Computed values

Calculations on an O atom (bonded to 1 In and 2 Ga; 3.02 Å from the defect) at interstitial H (charge -1; as H on metal; nearest metals In at 1.8 Å, In at 1.9 Å, Zn at 2.6 Å, Ga at 2.8 Å and In at 3.4 Å) in low-density amorphous structure of InGaZnO4 at 5.24 grams per cubic centimetre with DFT-r2SCAN (remark: such values missed their lab check; a learned potential made the glass; usually not the lowest form at this charge; includes a lasting rearrangement of the glass) yield a quadrupole coupling C_Q of ¹⁷O of 4.64 MHz and a field-gradient asymmetry η of 0.51.